Computed values

| Crystal | Space group | Method | Atomic volume [Å³ per atom] |
|---|---|---|---|
| FeCoB2 | P21/m | MACE-MPA-0 (machine-learned potential) | 8 |